Compound, Symmetry, System, Theory, Result
wurtzite-stannite Cu2CdGeS4, -, -, "r2SCAN, of the electrons alone, at long wavelengths", double refraction 0.129; refraction index 2.802
γ-Fe2WO6, -, -, "r2SCAN+U with the gap of HSE06, with independent particles", extinction coefficient k of the film at 365 nm 0.24; 365 nm refractive index (RI) of the film 3.08
YNi2Al3, P6/mmm, -, DFT (r2SCAN), shear modulus μ 78 GPa; Young's modulus (Y) 194 GPa
WSi, P4/nmm, (103) face, DFT (r2SCAN), E_vac − EF 4.5 eV
Ca2RhAl3, P63/mmc, -, anisotropic Eliashberg theory in r2SCAN, "Tc (anisotropic Eliashberg, r2SCAN, any SOC correction included) 0.2 K"
spinel MgCo2O4, -, -, DFT (r2SCAN), atomic volume 9 Å^3/atom
V5Se4, C2/m, -, "Meep, on r2SCAN", wire grid polarizer contrast ratio at 365 nm 22.7 dB; wire-grid polarizer transmittance at 365 nm 67 %
chalcopyrite MgGeAs2, -, -, DFT (r2SCAN), bulk modulus B 60 GPa
Li8CdTl3, Cm, -, DFT (r2SCAN), ρ 5.76 g cm⁻³; E_compound − E_competing phases 11 meV atom⁻¹; crystal binding energy relative to isolated atoms 1.92 eV atom⁻¹; density of states at the Fermi level 0.32 per eV per atom
Ta3Al2C, P4132, -, DFT (r2SCAN), "minimum over directions of the r2SCAN phonon-limited resistivity ρ at room temperature 70.29 μΩ·cm; r2SCAN electrical resistivity anisotropy ratio (max/min) 1.00; phonon-limited resistivity at 77 K from the Ziman formula (r2SCAN) 10.03 μΩ·cm; phonon-limited (1/ρ)(dρ/dT) at room temperature from r2SCAN 0.384 % per K; electron transport lifetime τtr at room temperature (Drude model, r2SCAN) 14.2 fs; r2SCAN plasma frequency 2.22 eV"
BaNi2(AsO4)2, R-3, -, Boltzmann equation in the hybrid HSE06, "relative coherence contribution to the lattice thermal conductivity at room temperature (BTE, HSE06) 13.50 %; phonon ⟨Γ/ω⟩ at room temperature (HSE06, BTE) 3.09 %"
Bi4ZnO9, P2/c, -, DFT (r2SCAN), static dielectric constant κ 22
CsAg5Te4, P2/c, -, DFT (r2SCAN), heat of formation -0.3 eV atom⁻¹
VO2(B), -, element: V, PBEsol+U+V, average Hubbard interaction ⟨U⟩ by the linear-response (LR) method 6.77 eV; mean linear-response V (metal–ligand) 1.40 eV; d character of the VBM (PBEsol+U+V) 43 %
In7GaO12, C2/c, -, Boltzmann equation in r2SCAN, "Wigner coherence term as a fraction of the total lattice thermal conductivity at room temperature (r2SCAN, Boltzmann transport) 8.70 %; max/min LTC anisotropy at room temperature (DFT-r2SCAN + BTE) 1.10; r2SCAN BTE phonon thermal conductivity κph in the direction of poorest heat conduction at room temperature 8.73 W/(m·K); mean relative phonon linewidth at room temperature (BTE, r2SCAN) 1.97 %; directionally averaged lattice contribution to the thermal conductivity at room temperature (DFT, r2SCAN) 9.1 W/(m·K)"
RbHSeO4, P212121, -, r2SCAN+rVV10, shear modulus μ 12 GPa; Young's modulus (Y) 31 GPa